compound, space group, case, theory, remark, change in unrelaxed cleavage energy per C atom with respect to the pristine crystal [eV], "critical stress σc for rigid cleavage, estimated at the r²SCAN peak-stress opening [GPa]", relative change in cohesive strength vs. the pure crystal (estimated at the r2SCAN peak-stress separation) [%]
tantalum mononitride, No. 187, "decohesion at a (10-10) layer of interstitial carbon atoms, WC-type, 1/4 C per primitive surface cell (2.95 per nm²), neutral, cleavage plane between layers spaced 1.70 Å, one side N-terminated, the other Ta-terminated", r2SCAN+rVV10 on r2SCAN geometries, not checked against measurements; r2SCAN probably overstates the clean faces' magnetism, -3.22, 60.5, -6.8